Computed values

We ran DFT (PBE) on Zr<sub>3</sub>TiNb<sub>2</sub>N<sub>6</sub> (Pm) (under uniaxial strain of +2% in the [100] direction) and found that its maximum first-shell N–neighbour separation r<sub>max</sub> is 2.412 Å and its strain averaged over the two transverse directions is -0.520 %.
We ran RPBE on A15 niobium-germanium (Pm-3n) (+2% equibiaxial strain in (110), other strain components zero) and found that its DOS within ~0.2 eV of E<sub>F</sub> is 1.329 states/eV per atom.
When ordered WS<sub>0.5</sub>Se<sub>1.5</sub> (P3m1) (-1.5% strain along the [1-100] axis, no transverse cell relaxation) is calculated with GW (G₀W₀@PBE), the calculated E<sub>g</sub> is 1.2 eV.
When ordered Zr<sub>0.25</sub>Ti<sub>0.75</sub>O<sub>2</sub> (C2/m) (under an applied pressure of 12 GPa) is calculated with r²SCANh, the calculated E<sub>g</sub> is 3.4 eV.
When Ca<sub>4</sub>P<sub>2</sub>O (I4/mmm) is calculated with DFT-LDA, the cell volume per atom is 21 Å^3/atom.
When CdZnSSe (Pmm2) is calculated with r2SCAN meta-GGA, the m<sub>h</sub>* (harmonic average over directions) is 0.317 m0.
We ran DFT (PBE) on Ba<sub>2</sub>MnS<sub>3</sub> (P-6) and found that its formation energy from the elements is -1.3 eV/atom.
We ran PBEsol+D3 on CdHg<sub>2</sub>Te<sub>3</sub> (Cm) and found that its cell volume per atom is 34 Å^3/atom.
We ran DFT-LDA on Hg2TeO3 (Pma2) (at 2 GPa) and found that its calculated E<sub>g</sub> is 1.6 eV.
When SnSi<sub>5</sub> (Imm2) is calculated with GFN1-xTB (tight binding), the cell volume per atom is 23 Å^3/atom.
We ran r²SCAN+rVV10 on TiSi<sub>2</sub>C<sub>3</sub> (P3m1) and found that its cell volume per atom is 11 Å^3/atom.
When Mg2GeSiO6 (R3) is calculated with rigid-ion Morse (force field), the bulk modulus B<sub>0</sub> is 194 GPa.
When LaCu<sub>4</sub>Ni (Cmmm) ((001) biaxial strain, ε = -3%) is calculated with DFT (PBEsol), the DOS within ~0.2 eV of E<sub>F</sub> is 0.536 states/eV per atom, the strain-induced change in total energy is 19.00 meV/atom and the mean biaxial stress (tension positive) is -7.123 GPa.
We ran GFN1-xTB (tight binding) on In<sub>6</sub>SbAs<sub>5</sub> (P3m1) (under uniaxial strain of -2% in the [0001] direction) and found that its cell volume per atom is 29 Å^3/atom.
We ran DFT-LDA on WTiO<sub>4</sub> (Pmn2<sub>1</sub>) and found that its DOS within ~0.4 eV of E<sub>F</sub> is 0.411 states/eV per atom.
When Mn<sub>2</sub>SbP<sub>2</sub> (P6<sub>3</sub>/mmc) is calculated with rev-vdW-DF2, the cell length a is 3.191 Å, the c lattice constant is 17.66 Å, the density is 6.261 g/cc and the average nearest-neighbor distance ⟨d<sub>NN</sub>⟩ is 2.371 Å.
When Fe7Co3Pd3Ni (P4mm) (+3.6% biaxial strain in the (001) plane) is calculated with DFT (PBE), the cell volume per atom is 13 Å^3/atom.
When CuCr2O4 (Fd-3m) is calculated with DFT (PBE) (remark: doubtful), the DOS within ~0.4 eV of E<sub>F</sub> is 0.516 states/eV per atom and the DOS spin polarization near E<sub>F</sub> is 98.83 %.
We ran PBE+rVV10L on PbTe<sub>2</sub>O<sub>5</sub> (P2<sub>1</sub>/c) (remark: doubtful) and found that its average electron effective mass is 0.87 m0.
When NbAg (P4/mmm) ((001) biaxial strain, ε = +1.5%) is calculated with LAK, the calculated E<sub>g</sub> is 0.0 eV.
We ran rev-vdW-DF2 on BiIn3Se2Te4 (R3m) and found that its cell volume per atom is 30 Å^3/atom.
When K<sub>4</sub>BePAs (R3m) (strained +2.25% in shear between [1-100] and [0001]) is calculated with HSE06@PBE, the calculated smallest direct gap is 1.619 eV.
When MnFeCo2Ni4 (Pmm2) (+2% uniaxial strain along [100], other dimensions held) is calculated with MEAM (force field), the strain-induced change in total energy is 3.490 meV/atom and the uniaxial stress (tension positive) is 4.883 GPa.
When Pb6ZnTe7 (R-3m) is calculated with DFT (PBEsol), the cell volume per atom is 32 Å^3/atom.
We ran DFT (PBEsol) on GaAlNP (Pmc2<sub>1</sub>) ((001) biaxial strain, ε = -0.75%) and found that its maximum first-shell Al–neighbour separation r<sub>max</sub> is 1.899 Å and its strain along the (001) plane normal is 0.373 %.
We ran DFT (PBE) on Na<sub>4</sub>AgCl<sub>5</sub> (Immm) (under uniaxial strain of -0.5% in the [010] direction) and found that its maximum first-shell Na–neighbour separation r<sub>max</sub> is 2.855 Å and its strain averaged over the two transverse directions is 0.122 %.
When L10 MnGa (P4/mmm) (+1.5% equibiaxial strain in (001), other strain components zero) is calculated with LAK, the net magnetic moment μ is 1.6 μB per atom.
When SnCP<sub>2</sub>H<sub>5</sub>I<sub>3</sub> (Amm2) is calculated with r2SCAN meta-GGA, the m<sub>h</sub>* (harmonic average over directions) is 0.790 m0.
We ran DFT (PBE) on ordered Ta<sub>0.5</sub>Nb<sub>0.5</sub>Ru<sub>3</sub> (P4/mmm) and found that its DOS within ~0.2 eV of E<sub>F</sub> is 1.100 states/eV per atom.
When Fe<sub>3</sub>CoPt<sub>4</sub>Ni<sub>4</sub> (Pmm2) (under uniaxial strain of +1% in the [100] direction) is calculated with DFT (PBEsol), the net magnetic moment μ is 1.3 μB per atom.
When ordered Sn<sub>1.5</sub>Ge<sub>1.5</sub>N<sub>4</sub> (Pm) is calculated with HSE06@PBE, the calculated E<sub>g</sub> is 1.7 eV.
We ran DFT (PBE) on a sheet of cerium tritelluride (biaxially strained in plane by +2%) (remark: doubtful) and found that its DOS within ~0.2 eV of E<sub>F</sub> is 1.596 states/eV per atom and its DOS spin polarization near E<sub>F</sub> is 80.63 %.